DFT results

clean InP (110), neutral Al atom on In's site, 1.47 nm² cell by r2SCAN+rVV10 -> Bader charge of the Al atom (in the top atomic layer) 2.07 e, Bader charge of the Al atom (in the second atomic layer) 2.18 e, Bader charge of the Al atom (in the third atomic layer) 2.19 e, Bader charge of the Al atom (in the fourth atomic layer) 2.19 e, Bader charge of the Al atom (in the sixth atomic layer) 2.19 e